{"compound": "ordered Zr₀.₅Hf₁.₅AlC", "space_group": "P3m1, #156", "method": "PET-OMAD-S (machine-learned potential)", "K0 [GPa]": 125}
{"compound": "Ta₂CrIr", "space_group": "P4/mmm, #123", "method": "DFT (PBEsol)", "K0 [GPa]": 264}
{"compound": "NiPt2Ag3Bi6", "space_group": "R-3", "method": "HSE06 hybrid DFT", "K0 [GPa]": 75}
{"compound": "V₄Cr", "space_group": "I4/m, #87", "method": "PET-OMat-S (machine-learned potential)", "K0 [GPa]": 182}
{"compound": "Lu2InGaN4", "space_group": "Amm2", "method": "HSE12s+SOC", "K0 [GPa]": 145}
{"compound": "Mo₂WRu₃Ni₆", "space_group": "C2/m, #12", "method": "SevenNet-l3i5 (machine-learned potential)", "K0 [GPa]": 243}
{"compound": "InGaAlAs3", "space_group": "P3m1", "method": "DFT (PBEsol)", "K0 [GPa]": 65}
{"compound": "Ti₃Pt₃Pb₂Si", "space_group": "P3m1, #156", "method": "PET-OMat-S (machine-learned potential)", "K0 [GPa]": 138}
{"compound": "FeGa", "space_group": "P6/mmm, #191", "method": "HISS", "remark": "doubtful", "K0 [GPa]": 93}
{"compound": "Al5P2As2Bi", "space_group": "R3m", "method": "optB88-vdW", "K0 [GPa]": 64}
{"compound": "Ru₄NiPd₃Si₄", "space_group": "I4̄2m, #121", "method": "r2SCAN meta-GGA", "remark": "doubtful: the cell is unstable against strain in DFT", "K0 [GPa]": 200}
{"compound": "In2Ga3N5", "space_group": "Imm2", "method": "GFN1-xTB (tight binding)", "K0 [GPa]": 90}